Calculations on monoclinic Rb2PbSnCl6 [No. 14] with r2SCAN+rVV10 yield a per-atom electron population of the occupied Rb(4p) states of 6.0, an occupied Rb 4p band centre relative to the VBM of -10.55 eV, a per-atom electron population of the occupied Pb(6s) states of 2.0, an occupied Pb 6s band centre relative to the VBM of -7.25 eV, a per-atom electron population of the occupied Pb(6p) states of 1.3 and a per-atom electron population of the occupied Sn(5s) states of 1.9.